First-principles data

1. K2TeI6 (potassium hexaiodotellurate) (space group P21/c, No. 14): r²SCAN+rVV10 ΔH_f -0.86 eV/atom
2. Na2GaH5 (space group C2/c, No. 15): r²SCAN+rVV10 ΔH_f -0.09 eV/atom
3. Pd4B (space group C2/c, No. 15): DFT (r2SCAN) ΔH_f -0.25 eV/atom
4. LaNiIrO6 (space group P1): DFT (r2SCAN) ΔH_f -1.53 eV/atom
5. MgSn2O5 (space group Cmcm): hybrid DFT (HSE06) ΔH_f -1.93 eV/atom
6. BiGaO3 (space group Pnma, No. 62), spin polarisation off: r²SCAN+U ΔH_f -1.72 eV/atom
7. Al4As3P (space group P-43m): DFT (r2SCAN) ΔH_f -0.65 eV/atom
8. Mg4TeSe3 (space group P-43m, No. 215): r²SCAN+rVV10 ΔH_f -1.33 eV/atom